Simulation summary

Calculations on LiVF6 in C2/m (-2.4% uniaxial strain along [001]) with PBEsol yield a direction-averaged optical dielectric constant of 2.462 and an orientationally averaged refractive index in the long-wavelength limit of 1.569.

With PBEsol, we obtain for Sr2ZnPbTe4 in P2/m a formation energy from the elements of -0.89 eV atom⁻¹.

Calculations on FrBiBr6 in R-3 (ε_biax = +1.5% in the (11-20) plane) with PBEsol yield a V/N of 35.9 Å³ per atom.

Calculations on Cd2Zn2STe3 in Pm with r2SCAN yield a ⟨d⟩ from the Cd site to its 4 NNs of 2.748 Å.

With HSE06+BSE, we obtain for cadmium pyrotantalate in Fd-3m an index of refraction at 589 nm (excitons included) of 2.338.

Calculations on wurtzite boron nitride (under +1.12% shear between [1-100] and [11-20]) with HSE06 yield a calculated energy band gap of 6.47 eV. Measurements on unstrained BN (hexagonal, P63/mmc) find a band gap of 5.96 eV (quasi-direct).

Calculations on MnRuNiAl in F-43m (uniaxial [001] strain of +0.75%) with PBEsol yield a magnetization M of 0.99 μB per atom.

With HSE06, we obtain for Ba3GaO in Pm-3m a V/N of 32.2 Å³ per atom.

With LDA, we obtain for MgLaPd2Si in I-4m2 (on the lattice of MgLaPd2Ga) a density of states within about 0.2 eV of the Fermi energy of 0.725 states/eV per atom.

With HSE03, we obtain for NbMo in Fd-3m a bulk modulus B_0 of 235 GPa.

Calculations on MgZn3Se2Te2 in Pm with PET-OMat-S (machine-learned potential) yield a bulk modulus B_0 of 45 GPa.

Calculations on Au3In in Pmmn with HSE06 yield a density of states within about 0.2 eV of the Fermi energy of 0.265 states/eV per atom.

With MACE-MPA-0 (machine-learned potential), we obtain for HfZrNiSi3 in Amm2 a V/N of 16.2 Å³ per atom.

With r2SCAN, we obtain for CdAlBiS in R3m a crystallographic density D_x of 5.513 g/cm^3, an average nearest-neighbor distance of 2.482 Å, a length of lattice vector a of 4.360 Å, a length of lattice vector c of 20.89 Å and a ⟨d⟩ from the Bi site to its 4 NNs of 2.733 Å.

With LDA, we obtain for Co2Sn2Ge in P-3m1 (on the lattice of Co2Al2Ge) a density of states within about 0.2 eV of the Fermi energy of 0.340 states/eV per atom.

With HSE06, we obtain for Cu2AuIn in P4/mmm a calculated energy band gap of 0.00 eV.

With PBEsol, we obtain for Ca2ZnO3 in Pnma a calculated energy band gap of 3.05 eV.

Calculations on RhNiP in F-43m (at the lattice parameters of CuNiP) with HSE06 yield a density of states within about 0.2 eV of the Fermi energy of 0.328 states/eV per atom and a largest local magnetic moment (spin contribution) of 0.000 μ_B.

Calculations on LaGaTe2 in Pmc21 with HISS yield a directionally averaged hole effective mass (harmonic mean) of 0.327 m0, an arithmetic mean of the Voigt and Reuss shear moduli of 34.83 GPa, a VRH-averaged elastic modulus E of 85.81 GPa, a highest zone-center phonon frequency of the computed cell of 194.8 cm⁻¹, a Poisson's ratio (Voigt–Reuss–Hill average) of 0.232 and a longitudinal sound velocity v_l (polycrystalline) of 3.901 km s⁻¹.

Calculations on Mg2GeS4 in I-42m with MACE-MPA-0 (machine-learned potential) (remark: without LO-TO splitting) yield a maximum zone-center phonon frequency (no LO-TO splitting) of 371 cm⁻¹.

Calculations on InSiO3 in P-31m with PBEsol yield a calculated energy band gap of 1.79 eV.

Calculations on FrPtClF5 in Cm with optB88-vdW (remark: doubtful: it includes the strain energy of another functional's geometry) yield a formation energy from the elements of -1.72 eV atom⁻¹.

With r2SCAN+D3(BJ)-ATM, we obtain for In7As2P5 in R3m a V/N of 26.2 Å³ per atom.

With PBEsol, we obtain for Sn2GeSe3 in P3m1 (ε_biax = +1.6% in the (11-20) plane) a relative change in the (11-20) interplanar spacing of -0.950 %.